Calculated properties

Crystal & Space group & Theory & Remark & Result \\
\hline
monoclinic ordered Ga2Te1.5S0.5Se & Cm, monoclinic & r²SCAN & doubtful: the cell and its end members may not have kept one structure & energy of mixing from Ga2S2Se and Ga2Te2Se in the I41md structure 6.843 meV/atom \\
hexagonal CsBrF2 & P6_3/mmc, hexagonal & PBEsol & - & volume 30.7 Å³/atom \\